Simulation summary

Calculations on the (100) surface of MgGaNO in Pca21 (8.4 Å film) with HISS yield an electron affinity of 2.58 eV.